According to r²SCAN+U, Ba3NiTa2O9 (space group P-3m1) (at 600 K) has an ω at 50% κph accumulation of 71 cm⁻¹ and an ω at 90% κph accumulation of 321 cm⁻¹.

According to r²SCAN, BaNi2S4 (space group P21/m) (at 300 K) has an ω at 50% κph accumulation of 47 cm⁻¹ and an ω at 90% κph accumulation of 162 cm⁻¹.

According to r²SCAN+rVV10, ε-InSe (space group P-6m2) (at 300 K) has an ω at 50% κph accumulation of 40 cm⁻¹ and an ω at 90% κph accumulation of 75 cm⁻¹.

According to r²SCAN+U, Sr2NiTeO6 (space group P2_1/c) (at 300 K) has an ω at 50% κph accumulation of 65 cm⁻¹ and an ω at 90% κph accumulation of 235 cm⁻¹.

According to r²SCAN, Na2MgCl4 (space group Pbam) (at 300 K) has an ω at 50% κph accumulation of 61 cm⁻¹ and an ω at 90% κph accumulation of 189 cm⁻¹.

According to r²SCAN+rVV10, UP2S6 (space group P4_2/m) (at 600 K) has an ω at 50% κph accumulation of 30 cm⁻¹ and an ω at 90% κph accumulation of 62 cm⁻¹.

At the r²SCAN level, Ca2ScTaO6 (space group P21/m) (at 300 K) shows an ω at 50% κph accumulation of 75 cm⁻¹ and an ω at 90% κph accumulation of 281 cm⁻¹.

According to r²SCAN, Mg6ZrO8 (space group Fm-3m) (at 600 K) has an ω at 50% κph accumulation of 98 cm⁻¹ and an ω at 90% κph accumulation of 254 cm⁻¹.

At the r²SCAN level, KBS2O8 (space group P4/ncc) (at 600 K) shows an ω at 50% κph accumulation of 69 cm⁻¹ and an ω at 90% κph accumulation of 691 cm⁻¹.

According to r²SCAN, kieserite (MgSO4·H2O) (at 300 K) has an ω at 50% κph accumulation of 77 cm⁻¹ and an ω at 90% κph accumulation of 212 cm⁻¹.

According to r²SCAN, YIn(AsO4)2 (space group I-4m2) (at 600 K) has an ω at 50% κph accumulation of 72 cm⁻¹ and an ω at 90% κph accumulation of 242 cm⁻¹.

At the r²SCAN+U level, MgMn2(PO4)2 (space group P-1) (at 300 K) shows an ω at 50% κph accumulation of 65 cm⁻¹ and an ω at 90% κph accumulation of 183 cm⁻¹.